Crystal & Space group & Functional & Result \\
\hline
rhombohedral Cr1 F6 Ga1 & R3̄ & DFT (PBEsol) & second-order elastic constant C44 66.96 GPa; largest local spin magnetic moment μ_spin 2.795 μB; magnetocrystalline anisotropy energy E_MCA (positive favors an easy axis) -0.003 meV/atom; uniaxial magnetocrystalline anisotropy constant Ku (positive for easy axis) -0.034 MJ/m³; orbital moment of the most magnetic element -0.040 μB; ν_VRH 0.095 \\
Pb3TaTi2O9 & P-3m1 & MACE-MPA-0 (machine-learned potential) & second-order elastic constant C44 68.56 GPa; ν_VRH 0.301; longitudinal wave speed cL in a polycrystal 5.385 km/s; vt (polycrystal) 2.873 km/s; θD^el 406.2 K \\
tetragonal Al1 Cu6 Zr1 & P4/mmm & MACE-MPA-0 (machine-learned potential) & second-order elastic constant C44 70.84 GPa; ν_VRH 0.383; longitudinal wave speed cL in a polycrystal 4.804 km/s; vt (polycrystal) 2.089 km/s; θD^el 293.1 K \\
InAlSbAs & P3m1 & DFT (PBEsol) & second-order elastic constant C44 21.08 GPa; ν_VRH 0.291; Vickers hardness (empirical model) 3.980 GPa; longitudinal wave speed cL in a polycrystal 4.264 km/s; vt (polycrystal) 2.316 km/s; θD^el 251.6 K \\